We ran r2SCAN meta-GGA on P substituting for Si at the coincidence interface of C54 TiSi2(001) with Ru(0001) (one solute per 0.79 nm² of interface, 1:3 commensurate surface cells, twist angle 29.9°, in-plane strains of 2% and 1.4% in Ru, axes chosen so that a < b < c) (remark: not checked against measurements; an idealized interface, with no sites tried inside the Ru) and found that its segregation energy from a substitutional site in bulk TiSi2 (negative if bound) (most stable site) is -0.07 eV.
We ran r2SCAN+rVV10 on the reaction WF6 → WF5* + F* at a full inhibitor layer of bis(dimethylamino)dimethylsilane (bound by SiMe2(NMe2)2 + H* → SiC4H12N* + C2H7N; 2.1 per nm²) on amorphous SiO2 surface bearing 4.1 OH groups per nm² (lateral cell area: 1.45 nm²) (remark: an unconfirmed saddle; one patch of a glass that a learned potential made; the slab has a lower form) and found that its Bader charge of the reacting Si atom at the transition state is 3.34 e, its Bader charge of the reacting O atom at the transition state is -1.17 e, its Bader charge of the reacting W atom at the transition state is 3.44 e and its Bader charge of the reacting F atom at the transition state is -0.82 e.
When polar orthorhombic (Pca21) HfO2 with Y on 6.25% of the cation sites and compensating vacancies on 1.56% of the O sites ((001) film at +1% biaxial strain, one quasi-random Hf30Y2O63 cell) is calculated with r2SCAN meta-GGA (remark: not checked against measurements), the mean static permittivity (at fixed strain) is 22.8, the static permittivity normal to the film (at fixed strain) is 23.7, the mean optical permittivity is 4.63, the static permittivity along the long axis a (at fixed strain) is 19.8, the static permittivity along b (at fixed strain) is 24.9 and the static permittivity along the polar axis c (at fixed strain) is 23.7.
We ran RPBE at r2SCAN's lattice on Y on Hf's site next to interstitial H in HfZrO4 (Pc) (polar orthorhombic phase, Hf and Zr in alternate (001) planes, charge -2, C1 symmetry) and found that its bond length H-Zr (at the defect) is 1.992 Å.
We ran scalar-relativistic Hartree-Fock on an isolated pair of neutral C and Cd atoms (lowest electronic state found, classical scattering by the repulsive part of the potential, by centre-of-mass energy) (remark: not checked against measurements) and found that its momentum-transfer cross section (at 100 eV) is 2.63 Å², its momentum-transfer cross section (at 300 eV) is 1.51 Å², its momentum-transfer cross section (at 1000 eV) is 0.736 Å² and its momentum-transfer cross section (at 3000 eV) is 0.320 Å².
We ran DFT-LDA on the polar Pca2₁ phase of HfO2 with 6.25 cat.% Lu and compensating vacancies on 1.56% of O sites (σ = 0, single SQS configuration, Hf30Lu2O63) (remark: not checked against measurements) and found that its Hill bulk modulus is 233 GPa and its Hill shear modulus is 111 GPa.
When gaseous NbF2Cl (name: chlorodifluoroniobium) is calculated with ωB97M-V without VV10//ωB97X-D3(BJ) (remark: not checked against measurements), the mean static electronic polarizability is 8.10 Å³.
When an O vacancy in the near-interface region of amorphous HfO2 on a single MoS2 layer (site with bonds to 3 Hf in the amorphous HfO2 layer, 4.2 Å from interface 1, EF at the top of the monolayer MoS2 valence band, with respect to O2 molecules) is calculated with HSE06+D3(BJ) (remark: one site in one model; not checked against measurements), the formation energy (charge +1) is 3.50 eV and the formation energy (charge 0) is 6.21 eV.